First-principles data

cyclo[C(CHCH)CHCHCHCH] adsorbed on Al/Ru-terminated RuAl(110) by rev-vdW-DF2 -> shortest bond from adsorbate C to surface Ru 2.08 Å, shortest bond from adsorbate C to surface Al 2.27 Å, longest C-C bond length within the adsorbate 1.50 Å
amorphous In-Ga-Zn oxide (In:Ga:Zn = 1:4:1), Ga atom (bonded to 5 O; 3.30 Å from the defect) at interstitial H (charge -1; as a hydroxyl; nearest metals Ga at 2.4 Å, In at 2.7 Å, Ga at 3.0 Å, Ga at 3.3 Å and Ga at 3.4 Å) by r²SCAN (remark: not checked against measurements; a learned potential made the glass; metals trap two of the electrons, and in HSE06 such forms are almost never as stable as charge +1; includes a lasting rearrangement of the glass; without the cell's charged background, about 0.2 eV higher per unit of positive charge; with the core hole its sign may differ) -> initial-state Ga 1s binding-energy shift (relative to its element's mean in the defect-free film) 0.29 eV, initial-state Ga 1s binding-energy shift (relative to the same atom without the defect) 0.24 eV
AlN, silicon on the aluminum site complexed with a nitrogen interstitial (Si_Al–Nᵢ), charge 0, Cs symmetry, local vibrational mode: the 2nd highest of 2 by RPBE at r2SCAN's lattice (remark: may lie within the host's longitudinal optical band) -> harmonic wavenumber 892 cm-1
α-GeTe in R3m, interstitial Pt, with the pure elements as reservoirs by r2SCAN+rVV10 with HSE06 band edges (remark: a lower state may be missing; not checked against measurements) -> formation energy with Fermi level in mid gap 0.59 eV
low-cristobalite SiO₂(101) (single-silanol coverage: 4.9 nm⁻²), band of the O-H stretch of hydrogen-bonded OH bonded to Si (one mode per cell) at the reacting site after the step O-HfCl(OH)2* + H2O → O-Hf(OH)3* + HCl (earlier: HfCl4 binds at O-H and loses Cl as HCl, then H2O replaces the grafted group's Cl with OH, releasing HCl (twice)), 1.6 nm² cell by r2SCAN+rVV10 (remark: the product may have lower forms) -> mean length of the stretching bonds 0.984 Å, Cartesian force constant between the bond's two atoms (along the bond) 39.0 eV/Å², hydrogen-bond length from H to O 1.77 Å
hexagonal HfB₂ in P6/mmm, Tiᵢ diffusion by r²SCAN -> magnetic moment of Ti (in the lowest state) 0 μB, relaxation volume (in the lowest state) 29.8 Å³, shortest Ti-B distance (in the lowest state) 1.99 Å
IrCp(CO)2 adsorbed on Ir(211) precovered with 7.7 CO per nm², 1.82 nm² cell by optB88-vdW//rev-vdW-DF2 (remark: the same calculation in rev-vdW-DF2 missed its lab check on clean surfaces; an adsorbate's ring lies on the surface, and has nearly left its metal; an adsorbed state may be short-lived) -> adsorption energy (negative if bound) -2.82 eV
SiH(NMe2)3 adsorbed on bare InP(110), coverage 0.68 per nm², intact by r2SCAN+rVV10 -> deformation energy of the surface 0.41 eV, deformation energy of the adsorbate 0.73 eV, interaction energy of the deformed adsorbate and surface -2.27 eV, nonlocal dispersion term of the adsorption energy -0.63 eV
gaseous MgH(OH), name: hydrido(hydroxo)magnesium by binary-encounter-Bethe (BEB) theory on Hartree-Fock orbitals with an ωB97M-V threshold (remark: this method missed its lab check) -> peak total electron-impact ionization cross section 5.01 Å²
HfO₂ (amorphous) on WS₂ (monolayer), Hf atom (bonded to 6 O at 2.06 to 2.36 Å; 2.1 Å from the defect's centre; 5.4 Å into the amorphous HfO2 from the interface) at an O vacancy (charge 0; 6.2 Å into the amorphous HfO2 from the interface) in a stack by r2SCAN ΔSCF on HSE06+D3(BJ) geometries (remark: atoms' shifts narrowly missed their lab check; one small model of the interface; the frozen core made Hf's shifts 21% too large in test molecules) -> core-level Hf 4f binding-energy shift (relative to the same atom without the defect) -0.67 eV
substitutional fluorine impurity (F_O) in an amorphous oxide of Ga and Zn in the atomic ratio 5:1, at an O site originally bonded to Ga at 1.81 Å, Ga at 1.92 Å, Zn at 2.02 Å, Fermi level at the conduction band minimum, against ½F2 and ½O2 by r²SCAN (remark: a learned potential made the glass; not checked against measurements; one site in one model) -> formation energy (charge +1) -0.58 eV
[11̄0] Σ3 asymmetric tilt GB of face-centered cubic Ag, boundary plane (775̄)/(1̄ 1̄ 11) by LAK + Landauer transport (remark: the same calculation in r2SCAN missed its lab check; may depend on the cell's size) -> specific resistance 0.108 fΩ m², mean electron reflection probability (incident from the (77-5) grain) 9.02 %, mean electron reflection probability (incident from the (-1 -1 11) grain) 8.09 %, Landauer conductance per area 0.7910 ×10¹⁵ S/m²